DFT results

Q: What does DFT-PBEsol give for the band of the O-H stretch of OH bonded to three In (3 modes per cell) at the reacting site before the step O-H* + HfCl4 → O-HfCl3* + HCl on In2O3(111) (bixbyite, hydroxylated, 3.4 bridging OH/nm²) (cell covering 1.8 square nanometres) (remark: such values missed their lab check in r2SCAN+rVV10)?
A: The harmonic wavenumber (intensity-weighted mean) is 3687 cm-1.

Q: What does HISS give for a Si dangling bond (backed by three Si) near the interface of HfO2/SiO2 on Si(001) (0.6 Å into the Si from interface 4, the lower (001) face of Si against SiO2, total charge 0, reaction: Si• + H2 → Si-H + H) (remark: one path at one site in one model; the released atom ends up bonded, not free; an end point may not be fully relaxed; the same calculation in HSE06 missed its lab check)?
A: The energy of the initial state relative to the neutral dangling bond alone and H2 in the gas is 0.28 eV and the reaction energy from separated reactants to separated products is 1.15 eV.

Q: What does PBE0-D3(BJ) on r2SCAN+rVV10 geometries give for the reaction Si-O + HF → Si-F + H-O of one molecule with one Si-O bond in Si4O5N2 glass (lowest of all such bonds tested) (remark: the same calculation in r2SCAN+rVV10 missed its lab check on reaction energies; a learned potential made the glass; the attacked bond doesn't fully break)?
A: The reaction energy (from the free gas and the empty glass, negative if favourable) is -1.49 eV.

Q: What does ωB97M-V//ωB97X-D3(BJ) give for gaseous ReO2Br (name: bromodioxorhenium) (remark: not checked against measurements; spin-contaminated)?
A: The anion vertical detachment energy is 2.80 eV.

Q: What does DD-PBE0 give for hydrogen interstitial (H_i) in a-In-Ga-Zn-O with In:Ga:Zn = 2:1:2 (remark: a learned potential made the glass; not checked against measurements; only 4 of 28 sites gave a value; in r2SCAN it would probably ionise first at some sites; a larger cell would probably lower r2SCAN's barrier at most sites)?
A: The standard deviation over sites of the lowest single-hop barrier (charge -1, from H on metal to a hydroxyl) is 0.22 eV.

Task: estimate the rev-vdW-DF2//r2SCAN+rVV10 result for the reaction Mg (adatom) + Ga (top layer) → Mg (top layer) + Ga (adatom) (incorporation of an adatom) on clean GaN(10-10) (1.32 nm² cell) (remark: not checked against measurements).
Answer: incorporation energy (negative if favourable) -0.99 eV

Q: What does LAK on r2SCAN geometries give for an O atom (neighbours Ga at 1.90 Å (which has 4 O), Zn at 1.96 Å (4 O), In at 2.13 Å (5 O), Zn at 2.14 Å (4 O); 2.1 Å from the defect) at an O vacancy (charge +2; the missing O was bonded to 1 Ga and 2 Zn; nearest metals Zn at 2.0 Å, Ga at 2.1 Å, Zn at 2.3 Å, In at 3.5 Å and Ga at 3.6 Å) in amorphous In-Ga-Zn oxide (In:Ga:Zn = 4:2:3) (remark: such values missed their lab check; a learned potential made the glass)?
A: The quadrupole coupling C_Q of ¹⁷O is 1.95 MHz and the field-gradient asymmetry η is 0.26.

Q: What does CCSD(T)//ωB97X-D3(BJ) give for gaseous ZrCl2(NH2)2 (name: diamidodichlorozirconium) (remark: not checked against measurements)?
A: The vertical ionization energy is 9.95 eV, the adiabatic ionization energy is 9.19 eV, the adiabatic electron affinity is 0.48 eV and the anion vertical detachment energy is 1.04 eV.

Q: What does transition-state theory on optB88-vdW//r2SCAN+rVV10 (no better than guessing on published processes) give for the initial uptake of dicarbonyl(methylcyclopentadienyl)(nitrosyl)molybdenum with no inhibitor on bare Mo(110) vs. β-Si3N4(0001) (6.0 nm⁻² OH, 6.0 nm⁻² NH) (precursor gas at 10 Pa) (remark: r2SCAN+rVV10 missed its lab check on sticking probabilities; first steps on ideal surfaces, not a film's selectivity; the slab has a lower form; this approach missed its lab check on selectivity; uptake on Mo(110) may be too high; uptake on hydroxylated Si3N4 may be too high)?
A: The log10 of the uptake rate on Mo(110) over that on hydroxylated Si3N4 (150 °C) is 12.9, the log10 of the uptake rate on Mo(110) over that on hydroxylated Si3N4 (250 °C) is 11.5 and the log10 of the uptake rate on Mo(110) over that on hydroxylated Si3N4 (350 °C) is 10.6.

Q: What does optB88-vdW//rev-vdW-DF2 give for the reaction Hf(N(CH3)2)(NH2)* + H* → Hf(NH2)* + HN(CH3)2* on Hf/N-terminated HfN(100) (remark: the same calculation in rev-vdW-DF2 missed its lab check; the program warned about an electronic state; the saddle is only one stage's, and another may be higher; DFT didn't follow the whole path)?
A: The activation barrier from the separately adsorbed reactants is 2.72 eV.

Task: estimate the r2SCAN+rVV10//rev-vdW-DF2 result for the reaction Al(C2H5)3* + IrCl(CO)3* → Al(C2H5)3Cl* + Ir(CO)3* on the Al/Ir-terminated IrAl(110) surface (remark: the same calculation in rev-vdW-DF2 missed its lab check; a bond is so stretched that an adsorbate may be little more than its pieces; the barrier may be far too high, as the path may not begin at the reactant's lowest pose; no saddle was found on the path).
Answer: energy of the proposed path's top above the separately adsorbed reactants 0.36 eV

Q: What does DFT-HSE06 give for Na_i in rutile titanium dioxide in P42/mnm, no. 136?
A: The distance from the Na atom to its nearest neighbour, O (charge +1) is 1.98 Å and the distance from the Na atom to its nearest neighbour, O (charge 0) is 1.98 Å.